Simulation summary

| formula | case | theory | remark | result |
|---|---|---|---|---|
| O/TiN(111) (1 ML in bulk-continuation N sites, 1/3 of the O present as OH) | C atom (bonded to 3 C) of intact adsorbed benzaldehyde, adsorbed at an areal density of 1.08/nm² | r2SCAN ΔSCF on r2SCAN+rVV10 geometries | its lab check passed, but had no case like this; an idealized termination; a bond of the surface opens | C 1s core-level binding energy (CLBE, Fermi-level reference, aligned to one measured peak) 284.80 eV |
| gaseous (di-sec-butylamino)silane (SiH3(NsBu2)) | C atom (bonded to 2 H and 2 C; one of 2 alike), free molecule | HSE06 ΔSCF on r2SCAN+rVV10 geometries | - | C 1s ionization potential (IP, relative to vacuum, aligned to one experimental line) 290.28 eV; shift in C 1s core ionisation energy relative to carbon attached to 4 H in CH4 gas -0.56 eV |
| non-crystalline Si3N4 functionalized with NH2 at 4.3 groups/nm² and NH at 4.3 groups/nm² | C atom (bonded to 3 H and N; one of 8 alike) of intact adsorbed Ti(NMe2)4, adsorbed at an areal density of 0.86/nm² | r2SCAN ΔSCF on r2SCAN+rVV10 geometries | its lab check passed, but had no case like this; one small patch, and a learned potential made the glass; the surface is metastable, as it has a lower form; partly dissociated, with a bond stretched by over 18%; a bond of the surface opens | C 1s XPS peak position on a binding-energy scale zeroed at the adsorbate-free surface's vacuum level and calibrated with one measured line 290.01 eV |
| OH-terminated amorphous Al2O3 (7.2 OH nm⁻²) | C atom (bonded to 3 H and C; 0.8 Å above the adsorbate-free surface's top heavy atom) of intact adsorbed acetylacetone (enol), adsorbed at an areal density of 0.90/nm² | HSE06 ΔSCF on r2SCAN+rVV10 geometries | one small patch, and a learned potential made the glass; the surface is metastable, as it has a lower form | C 1s XPS peak position on a binding-energy scale zeroed at the adsorbate-free surface's vacuum level and calibrated with one measured line 291.05 eV |
| clean Mo(110) | C atom (bonded to 3 H and Si; one of 3 alike) of intact adsorbed SiMe3(NEt2), adsorbed at an areal density of 0.89/nm² | PBEsol ΔSCF on r2SCAN+rVV10 geometries | its lab check passed, but had no case like this | C 1s core-level binding energy (CLBE, Fermi-level reference, aligned to one measured peak) 284.21 eV |
| α-cristobalite SiO2(101) with 4.9 single silanols per nm² | C atom (in CH3Cl3Ta; bonded to 3 H and Ta) of the adsorbed product of the step O-TaCl4* + AlMe3 → O-TaMeCl3* + AlMe2Cl (earlier: TaCl5 binds at O-H and loses Cl as HCl), coverage 0.61 per nm² | PBEsol ΔSCF on r2SCAN+rVV10 geometries | its lab check passed, but had no case like this; the product may have lower forms | C 1s XPS peak position on a binding-energy scale zeroed at the adsorbate-free surface's vacuum level and calibrated with one measured line 289.60 eV |
| hydroxylated m-HfO2(-111) slab with 2.3 singly coordinated and 2.3 bridge-bonded OH groups per nm² of surface | C atom (in C10H24MoN3; bonded to 3 H and N; one of 2 alike) of the adsorbed product of the step O-H* + Mo(NtBu)2(NMe2)2 → O-Mo(NtBu)2(NMe2)* + HNMe2, adsorbed at an areal density of 0.76/nm² | r2SCAN ΔSCF on r2SCAN+rVV10 geometries | its lab check passed, but had no case like this; the product may have lower forms | C 1s XPS peak position on a binding-energy scale zeroed at the adsorbate-free surface's vacuum level and calibrated with one measured line 289.99 eV |
| clean Ru(0001) | C atom (bonded to 3 H and C; one of 2 alike) of intact adsorbed SiMe3(NEt2), adsorbed at an areal density of 0.99/nm² | PBEsol ΔSCF on r2SCAN+rVV10 geometries | its lab check passed, but had no case like this; the hole is probably overscreened in this small cell; a charge-transfer final state, so the main line may lie higher | C 1s core-level binding energy (CLBE, Fermi-level reference, aligned to one measured peak) 285.28 eV |
| gaseous diethylselenium (SeEt2) | C atom (bonded to 3 H and C; one of 2 alike), free molecule | PBEsol ΔSCF on r2SCAN+rVV10 geometries | its lab check passed, but lacked some of these elements | C 1s ionization potential (IP, relative to vacuum, aligned to one experimental line) 290.68 eV; shift in C 1s core ionisation energy relative to carbon attached to 4 H in CH4 gas -0.16 eV |
| bare NiAl (110) substrate | C atom (bonded to H and 2 C, and to Ni of the surface; one of 2 alike) of intact adsorbed thiophene, adsorbed at an areal density of 1.08/nm² | r2SCAN ΔSCF on r2SCAN+rVV10 geometries | its lab check passed, but had no case like this | C 1s core-level binding energy (CLBE, Fermi-level reference, aligned to one measured peak) 284.39 eV |
| Ir(111)-(2×2) with 0.25 ML of O in fcc sites | C atom (bonded to H and 2 C, and to Ir of the surface; C-C 1.42 to 1.51 Å, C-surface Ir 2.17 Å; one of 3 alike) of intact adsorbed benzene, adsorbed at an areal density of 0.98/nm² | RPBE ΔSCF on r2SCAN+rVV10 geometries | its lab check passed, but had no case like this; a bond of the surface opens | C 1s core-level binding energy (CLBE, Fermi-level reference, aligned to one measured peak) 283.91 eV |
| bare (100)-oriented silicon surface with asymmetric dimers in a primitive (2×2) pattern | C atom (in CH3; bonded to 3 H, and to Si of the surface) of reacted AlMeCl2 (split into AlCl2 (on Si) and CH3 (on Si)), adsorbed at an areal density of 0.85/nm² | HSE06 ΔSCF on r2SCAN+rVV10 geometries | its lab check passed, but had no case like this; other products may be lower | C 1s XPS peak position on a binding-energy scale zeroed at the adsorbate-free surface's vacuum level and calibrated with one measured line 288.84 eV |
| clean C54 TiSi2(001) surface | C atom (bonded to 2 H, C and Zn, and to Ti of the surface; one of 2 alike) of intact adsorbed ZnEt2, adsorbed at an areal density of 0.64/nm² | PBEsol ΔSCF on r2SCAN+rVV10 geometries | its lab check passed, but had no case like this; the thin slab distorts; the surface is metastable, as it has a lower form | C 1s core-level binding energy (CLBE, Fermi-level reference, aligned to one measured peak) 284.18 eV |
| clean CoSi2(111) with the surface stacking sequence Si/Co/Si | C atom (bonded to 3 H and N; C-N 1.45 Å; one of 2 alike) of intact adsorbed Ta(NMe2)5, adsorbed at an areal density of 0.91/nm² | RPBE ΔSCF on r2SCAN+rVV10 geometries | its lab check passed, but had no case like this; at best metastable, as a reacted form is lower; the hole is probably overscreened in this small cell; a charge-transfer final state, so the main line may lie higher | C 1s core-level binding energy (CLBE, Fermi-level reference, aligned to one measured peak) 286.71 eV |
| clean Rh(111) | C atom (in CH3; bonded to 3 H, and to 3 Rh of the surface) of reacted AlMe2(OiPr) (split into C4H10AlO (on Rh) and CH3 (on Rh)), adsorbed at an areal density of 1.01/nm² | RPBE ΔSCF on r2SCAN+rVV10 geometries | its lab check passed, but had no case like this; other products may be lower | C 1s core-level binding energy (CLBE, Fermi-level reference, aligned to one measured peak) 284.16 eV |
| gaseous bis(ethylcyclopentadienyl)ruthenium (Ru(EtCp)2) | C atom (bonded to 2 H and 2 C; one of 2 alike), isolated molecule | RPBE ΔSCF on r2SCAN+rVV10 geometries | its lab check passed, but lacked some of these elements | C 1s ionization potential (IP, relative to vacuum, aligned to one experimental line) 290.36 eV; shift in C 1s core ionisation energy relative to carbon attached to 4 H in CH4 gas -0.48 eV |
| bare cubic TaN(100), distorted | C atom (bonded to N and 2 C) of intact adsorbed aniline, coverage 0.65 per nm² | r2SCAN ΔSCF on r2SCAN+rVV10 geometries | its lab check passed, but had no case like this; the thin slab distorts; the surface is metastable, as it has a lower form; the slab is probably too thin, so it may be 0.4 eV off | C 1s core-level binding energy (CLBE, Fermi-level reference, aligned to one measured peak) 285.68 eV |
| bare W(110) | C atom (bonded to 3 H and Si, and to W of the surface) of intact adsorbed SiMe3(NHSiMe3), coverage 0.88 per nm² | PBEsol ΔSCF on r2SCAN+rVV10 geometries | its lab check passed, but had no case like this; at best metastable, as a reacted form is lower | C 1s core-level binding energy (CLBE, Fermi-level reference, aligned to one measured peak) 283.98 eV |
| clean (-111) face of ZrO2 in the monoclinic phase | C atom (bonded to H and 2 C; one of 3 alike) of intact adsorbed pyridine, adsorbed at an areal density of 0.75/nm² | PBEsol ΔSCF on r2SCAN+rVV10 geometries | its lab check passed, but had no case like this | C 1s XPS peak position on a binding-energy scale zeroed at the adsorbate-free surface's vacuum level and calibrated with one measured line 290.85 eV |
| clean Cu(111) | C atom (bonded to N, and to 3 Cu of the surface) of intact adsorbed CN, adsorbed at an areal density of 1.14/nm² | r2SCAN ΔSCF on r2SCAN+rVV10 geometries | its lab check passed, but had no case like this | C 1s core-level binding energy (CLBE, Fermi-level reference, aligned to one measured peak) 283.99 eV |
| Si0.5Ge0.5(100)-(2×1) slab whose dimer atoms each carry one H | C atom (in C2H5; bonded to 2 H and C, and to Si of the surface) of reacted AlEt3 (split into C4H10Al (on Ge) and C2H5 (on Si)), adsorbed at an areal density of 0.82/nm² | r2SCAN ΔSCF on r2SCAN+rVV10 geometries | its lab check passed, but had no case like this; one random arrangement of the alloy; other products may be lower | C 1s XPS peak position on a binding-energy scale zeroed at the adsorbate-free surface's vacuum level and calibrated with one measured line 289.48 eV |